Simulation summary

[GGA-PBEsol] wurtzite AlN with Li on 4.17% of the cation sites and P on 4.17% of the cation sites, stress-free, one quasi-random Al44Li2P2N48 cell: stiffened longitudinal acoustic velocity along c = 10.59 km/s